Simulation summary

(100) B2 Fe5 surface (Cmmm), 4.3 Å thick; AM05; net magnetic moment μ: 1.70 μB per atom
S2 Se2 Sn1 V1 (Pm); r2SCAN+D3(BJ); computed VBM–CBM gap: 0.00 eV
Au3 Pt2 Y3 (P31m), lutetium dopant on an yttrium site, substitution level 1/9; HISS; DOS within ~0.4 eV of EF: 0.443 states/eV per atom
BaAgCuSb2 (P4/nmm), (100) surface, 4.7 Å film; r2SCAN; DOS within ~0.2 eV of EF: 0.435 states/eV per atom
H2HgNCl (Pmma); LDA; computed largest energy gap near the Fermi level: 2.304 eV; computed gap between the highest occupied and lowest unoccupied levels: 2.304 eV
Au1 In7 Sr2 (P4mm), neutral indium on the strontium site (next to 4 Au and 12 In), 30-atom supercell; PBEsol; DOS within ~0.4 eV of EF: 0.337 states/eV per atom
B2 In1 O6 Tl1 (R-3); PBEsol; orientationally averaged effective hole mass (harmonic average): 1.484 m₀; ΔE_mix vs. R-3c InBO3 and R-3c TlBO3: -1.052 meV per atom
Ni3 Si2 Sr1 (P6_3/mmc), neutral missing nickel atom (7-fold site), 36-atom supercell; r2SCAN+rVV10; DOS within ~0.4 eV of EF: 0.459 states/eV per atom
In2 Mg1 Ru1 (Cmcm), silver dopant on a ruthenium site, substitution level 1/6; MACE-MPA-0 (machine-learned potential); substitution energy: -0.07 eV
Cu1 Mn1 Na1 Se2 (Cm), neutral missing manganese atom, 30-atom supercell, referenced to the pure elements; MACE-MPA-0 (machine-learned potential); defect formation energy: 0.35 eV
(100) Fe1 Pd1 Rh1 surface (P4/nmm), 6.7 Å thick; PBEsol; vacuum work function: 4.45 eV
Ca1 I1 Te1 Tl1, sulfur dopant on an iodine site in a sheet, substitution level 1/9; r2SCAN; lattice constant a: 4.527 angstrom; separation of the outermost nuclei along the surface normal: 5.540 angstrom; average distance from the impurity site to the 3 nearest atoms: 2.719 angstrom; ΔA_atom/A_atom: -0.072 %